Calculated properties

At the ωB97M-V//ωB97X-D3(BJ) level, gaseous Mo(CO)5(thf) (name: pentacarbonyl(tetrahydrofuran)molybdenum) (remark: not checked against measurements) shows a vertical ionization energy of 7.25 eV, a vertical electron affinity of 0.19 eV, an adiabatic electron affinity (the anion is in loosely held pieces) of 0.96 eV and an anion vertical detachment energy (the anion is in loosely held pieces) of 2.17 eV.
According to PBE0-D3(BJ)//ωB97X-D3(BJ), gaseous S(NMe2)2 (name: bis(dimethylamido)sulfur) (remark: not checked against measurements) has a vertical ionization energy of 7.94 eV and an adiabatic ionization energy of 7.08 eV.
At the ωB97M-V//ωB97X-D3(BJ) level, gaseous GeCl3(hfac) (name: trichloro(hexafluoroacetylacetonato)germane) (remark: not checked against measurements) shows a vertical ionization energy of 10.65 eV, an adiabatic ionization energy of 9.83 eV, a vertical electron affinity of 1.46 eV, an adiabatic electron affinity of 2.81 eV and an anion vertical detachment energy of 3.55 eV.
According to ωB97M-V//ωB97X-D3(BJ), gaseous Fe(CO)4(PF3) (name: tetracarbonyl(trifluorophosphine)iron) (remark: not checked against measurements; the double hybrid and the other functionals disagree) has a vertical ionization energy of 8.34 eV and an adiabatic ionization energy of 7.39 eV.
According to CCSD(T)//ωB97X-D3(BJ), gaseous Ge(vinyl)3 (name: trivinylgermanium) (remark: not checked against measurements) has a vertical ionization energy of 6.92 eV, an adiabatic ionization energy of 6.16 eV, a vertical electron affinity of 0.99 eV, an adiabatic electron affinity of 1.66 eV and an anion vertical detachment energy of 2.25 eV.
According to r²SCAN-D4//ωB97X-D3(BJ), gaseous Sn(dmae)2 (name: bis(2-dimethylaminoethoxo)tin) (remark: not checked against measurements) has a vertical ionization energy of 6.89 eV and an adiabatic ionization energy of 6.65 eV.
At the B2GP-PLYP-D3(BJ)//ωB97X-D3(BJ) level, gaseous NbHEt4 (name: tetraethylhydridoniobium) (remark: not checked against measurements) shows a vertical ionization energy of 8.40 eV, an adiabatic ionization energy (the cation is rearranged) of 5.79 eV, a vertical electron affinity of -0.07 eV, an adiabatic electron affinity of 0.74 eV and an anion vertical detachment energy of 1.12 eV.
According to r²SCAN-D4//ωB97X-D3(BJ), gaseous W(CO)5(py) (name: pentacarbonyl(pyridine)tungsten) (remark: not checked against measurements) has a vertical ionization energy of 7.51 eV, an adiabatic ionization energy of 7.44 eV, a vertical electron affinity of 0.82 eV, an adiabatic electron affinity of 1.07 eV and an anion vertical detachment energy of 1.10 eV.
According to CCSD(T)//ωB97X-D3(BJ), gaseous WMe5 (name: pentamethyltungsten) (remark: not checked against measurements) has a vertical ionization energy of 6.72 eV, an adiabatic ionization energy of 6.62 eV, a vertical electron affinity of 0.17 eV, an adiabatic electron affinity of 0.97 eV and an anion vertical detachment energy of 1.70 eV.
At the ωB97M-V//ωB97X-D3(BJ) level, gaseous SbCl3(OMe2) (name: trichloro(dimethyl ether)antimony) (remark: not checked against measurements) shows a vertical ionization energy of 9.94 eV, an adiabatic ionization energy of 9.32 eV, a vertical electron affinity of 0.12 eV, an adiabatic electron affinity (the anion is in loosely held pieces) of 1.71 eV and an anion vertical detachment energy (the anion is in loosely held pieces) of 3.80 eV.
At the CCSD(T)//ωB97X-D3(BJ) level, gaseous InMe3(SMe2) (name: (dimethyl sulfide)trimethylindium) (remark: not checked against measurements) shows a vertical ionization energy of 8.50 eV and an adiabatic ionization energy of 7.48 eV.
According to PBE0-D3(BJ)//ωB97X-D3(BJ), gaseous La(OAc)3 (name: tris(acetato)lanthanum) (remark: not checked against measurements) has a vertical ionization energy of 9.71 eV and an adiabatic ionization energy (the cation is rearranged) of 9.22 eV.
According to B2GP-PLYP-D3(BJ)//ωB97X-D3(BJ), gaseous Mg(OH)(dmap) (name: (1-dimethylamino-2-propoxo)(hydroxo)magnesium) (remark: not checked against measurements) has a vertical ionization energy of 8.86 eV and an adiabatic ionization energy (the cation is rearranged) of 8.06 eV.
According to PBE0-D3(BJ)//ωB97X-D3(BJ), gaseous Mg(OH)(hfac) (name: (hexafluoroacetylacetonato)(hydroxo)magnesium) (remark: not checked against measurements) has a vertical ionization energy of 9.84 eV, an adiabatic ionization energy of 9.73 eV, a vertical electron affinity of 1.48 eV, an adiabatic electron affinity of 2.02 eV and an anion vertical detachment energy of 2.48 eV.
According to B2GP-PLYP-D3(BJ)//ωB97X-D3(BJ), gaseous NbCl4(OSiMe3) (name: tetrachloro(trimethylsiloxo)niobium) (remark: not checked against measurements) has a vertical ionization energy of 10.44 eV, an adiabatic ionization energy of 9.41 eV, a vertical electron affinity of 2.26 eV, an adiabatic electron affinity of 2.69 eV and an anion vertical detachment energy of 2.95 eV.
According to CCSD(T)//ωB97X-D3(BJ), gaseous TeCl(OtBu) (name: (tert-butoxo)chlorotellurium) (remark: not checked against measurements) has a vertical ionization energy of 8.23 eV, an adiabatic ionization energy of 8.10 eV, a vertical electron affinity of 0.30 eV, an adiabatic electron affinity of 1.89 eV and an anion vertical detachment energy of 3.26 eV.